First-principles data

Li2PbSe3 [Cmc21] by HSE06 => computed least direct gap 1.73 eV
Sn2TiMg3N6 [Pmc21, #26] by r2SCAN => density 4.58 g/cm³, energy above competing phases 41 meV/atom, cohesive energy 4.57 eV/atom
Mn2CoRbO6 [P-31m, #162] by r²SCAN+U => volume 14.1 Å³ per atom
RbNdTe2 [P63/mmc], temperature: 300 by Boltzmann equation in PET-OMat, on a structure that the potential relaxed and DFT didn't => share of the lattice thermal conductivity that is tunnelling between modes at 300 K by the Boltzmann equation in a learned potential 4.52 %, share of the heat-carrying phonons' scattering that is by four-phonon collisions at 300 K by the Boltzmann equation in a learned potential 13.9 %, free path beyond which half of the heat is carried at 300 K by the Boltzmann equation in a learned potential 12.9 nm, lattice thermal conductivity along a at 300 K by the Boltzmann equation in a learned potential 1.92 W/(m K), lattice thermal conductivity along b at 300 K by the Boltzmann equation in a learned potential 1.92 W/(m K), lattice thermal conductivity along c at 300 K by the Boltzmann equation in a learned potential 0.87 W/(m K)
Sn2TlBr5 [I4/mcm, #140], (102) surface by r2SCAN => ionization potential 6.47 eV
ScAgO2 [Pna21, #33], (110) surface by r2SCAN => surface energy 0.81 J/m²
BeCoFe2 [F-43m, #216] by r2SCAN => largest atomic moment 2.61 μB, magnetisation 1.78 T, size of the spin polarisation at Fermi level 55 %, lead of parallel spins over the best other order 108 meV per magnetic atom
Ru3TaB [Pm-3m, #221] by r2SCAN => density 12.45 g/cm³, energy above competing phases 92 meV/atom, cohesive energy 6.95 eV/atom, states at Fermi level 0.25 per eV per atom
low-temperature monoclinic BiBaO3 [P21/c, #14], (11-1) surface by r2SCAN => surface energy 0.65 J/m²
Ni3Co2Ti4ScLi3Ge5 [P1, #1] by Boltzmann transport at a constant relaxation time (r²SCAN's bands fitted to HSE06's, with spin-orbit coupling) => peak power factor with electrons at 600 K for 10 fs 20.2 μW/(cm K²), peak power factor with electrons at 600 K for 10 fs along the best axis 31.1 μW/(cm K²), peak power factor with holes at 600 K for 10 fs 50.1 μW/(cm K²), peak power factor with holes at 600 K for 10 fs along the best axis 58.7 μW/(cm K²), conductivity mass with 10²¹ electrons per cm³ at 600 K 2.03 mₑ, Seebeck coefficient with 10²¹ electrons per cm³ at 600 K from the bands alone -120 μV/K
Cd4K10Si4S17 [R3c, #161] by r²SCAN+rVV10 => density 2.65 g/cm³, energy above competing phases 38 meV/atom, cohesive energy 3.63 eV/atom
Ag9MgAl7Se16 [P-43n] by r²SCAN+rVV10 => net magnetic moment 0.00 μB per atom